Compound & Functional & Shortest adatom–W bond length at the global-minimum site [Å] & Perpendicular height over the clean surface's highest atom, in the most favorable site [Å] & net atomic charge from Bader analysis at the most stable site [e] & Unsigned Hirshfeld spin moment of the adatom in its ground-state adsorption site [Bohr magnetons] \\
\hline
lone Pt adatom on 3% biaxially compressed W(110) & r²SCAN+rVV10 & 2.52 & 1.96 & -0.76 & 0.00 \\